Simulation summary

## CaCu2O4 [I41/a], (110) surface, top layer a half-occupied layer of Ca, then O
r2SCAN results
occupied surface-state energy referenced to the valence band top: 0.52 eV
offset of the empty surface band minimum below the bulk CBM: 0.16 eV
mean in-plane tensile surface stress: 1.5 N/m

## perovskite SrVO3, (211) surface, top layer a half-occupied layer of O, then SrVO
r2SCAN results
workfunction: 3.89 eV